Simulation summary

ZnGa₂S₄ (P4̄2m, tetragonal) by r2SCAN meta-GGA -> nearest-neighbour bond length d(Ga–S) 2.29 Å, nearest-neighbour bond length d(Zn–S) 2.33 Å
Hg2As3Br (C2/c), electrons by r2SCAN + SOC -> S (900 K, doping 1e+18 cm⁻³) -621 uV/K, S (900 K, doping 1e+19 cm⁻³) -432 uV/K, S (900 K, doping 1e+20 cm⁻³) -241 uV/K, S (900 K, doping 1e+21 cm⁻³) -84 uV/K
Mg₃Al₂Se₆ (R3, rhombohedral), temp. 600 K by r2SCAN+rVV10 -> κ_ph 2.1 W/m-K, isotopically pure lattice thermal conductivity 2.2 W/m-K, lattice thermal conductivity at a grain size of 100 nm 1.5 W/m-K, lattice contribution to the thermal diffusivity 1.4 mm²/s, volumetric heat capacity at constant volume 1.55 MJ/(m³ K), heat-capacity-weighted phonon–phonon linewidth in per cent of frequency 2.9
Sr₂YSbO₆ (P2₁/c, monoclinic), temp. 600 K by r2SCAN meta-GGA -> median mean free path of heat carriers 14 nm, median speed of heat-carrying phonons 3.1 km s⁻¹, median phonon lifetime (heat-carrying modes) 4.1 ps
L10 CoPt (P4/mmm, tetragonal), XPS Co 2p signal, reference: CoTe2, in space group 164 by r2SCAN meta-GGA -> Fermi-referenced E_B 778.25 eV, core-level ΔE_b 0.19 eV, initial-state shift 0.92 eV, screening contribution to ΔE_B -0.73 eV
MnAlO₃ (P1̄, triclinic) by r2SCAN+U -> mean Mn on-site force constant 327 N/m, mean Al on-site force constant 300 N/m, mean O on-site force constant 252 N/m
Bi₂Sb₂Te₃Se₃ (R3m, rhombohedral) by r2SCAN+rVV10 and r2SCAN -> second-order elastic constant C11 81.7 GPa, second-order elastic constant C12 21.6 GPa, second-order elastic constant C13 18.7 GPa, second-order elastic constant C33 34.0 GPa, second-order elastic constant C44 17.1 GPa, second-order elastic constant C14 8.9 GPa
MgPSeS₂ (C2/m, monoclinic), electron carriers by HSE06 + SOC -> maximum S²σ/τ at 300 K 12 ×10¹⁰ W/(m K² s), maximum S²σ/τ at 600 K 31 ×10¹⁰ W/(m K² s), maximum S²σ/τ at 900 K 52 ×10¹⁰ W/(m K² s)
Y₆Ge₃S₁₄ (P3, trigonal), electron carriers by r2SCAN + SOC -> S (600 K, doping 1e+18 cm⁻³) -663 uV/K, S (600 K, doping 1e+19 cm⁻³) -465 uV/K, S (600 K, doping 1e+20 cm⁻³) -270 uV/K, S (600 K, doping 1e+21 cm⁻³) -97 uV/K
CaSeO₄·2H₂O (C2/c, monoclinic) by r2SCAN+rVV10 -> rms vibrational amplitude of calcium along a single axis at T = 298 K 0.106 Å, rms vibrational amplitude of hydrogen along a single axis at T = 298 K 0.192 Å, rms vibrational amplitude of selenium along a single axis at T = 298 K 0.097 Å, rms vibrational amplitude of oxygen along a single axis at T = 298 K 0.137 Å
Ba₂MgSb₂ (Cmc2₁, orthorhombic) by r2SCAN and r2SCAN+rVV10 (remark: signs depend on the cell's orientation) -> Pockels coefficient r33 -2.08 pm/V, Pockels coefficient r23 1.90 pm/V, Pockels coefficient r42 1.46 pm/V, Pockels coefficient r13 0.33 pm/V, Pockels coefficient r51 -0.14 pm/V
Ti5Ge4 (Pnma), at 300 K by r2SCAN meta-GGA (remark: metallic, and in good metals electrons carry most of the heat; the lattice part leaves out scattering by electrons, so may be too high) -> electronic contribution to the thermal conductivity (WF law, PBEsol, 300 K) 6.9 W/m-K, κ_L,a 5.5 W/m-K, lattice thermal conductivity along [010] 4.8 W/m-K, lattice part of the thermal conductivity along c 5.5 W/m-K
La₂Rh₂In (P4/mbm, tetragonal) by r2SCAN meta-GGA -> frequency of the highest phonon mode 149 1/cm, average phonon frequency 82 1/cm, Debye temperature from the mean phonon frequency 157 K, largest phonon band gap 0 1/cm, energy of zero-point lattice vibrations 15.2 meV atom⁻¹, c_v at 298 K 0.205 J/(g K)
Sm2(CN2)3 (C2/m), holes by r2SCAN + SOC -> S (900 K, doping 1e+18 cm⁻³) 776 uV/K, S (900 K, doping 1e+19 cm⁻³) 578 uV/K, S (900 K, doping 1e+20 cm⁻³) 380 uV/K, S (900 K, doping 1e+21 cm⁻³) 188 uV/K
Rb₂MnP₂S₆ (P2₁/c, monoclinic) by r2SCAN+rVV10 -> frequency of the highest phonon mode 638 1/cm, maximum ω_LO(Γ) 636 1/cm, average phonon frequency 224 1/cm, Debye temperature from the mean phonon frequency 429 K, largest phonon band gap 101 1/cm, energy of zero-point lattice vibrations 41.6 meV atom⁻¹
hexagonal GeSe by HSE06 + SOC -> carrier concentration n = p in the undoped material at 300 K 4.7e+17 cm⁻³, carrier concentration n = p in the undoped material at 600 K 8.3e+18 cm⁻³, carrier concentration n = p in the undoped material at 900 K 2.7e+19 cm⁻³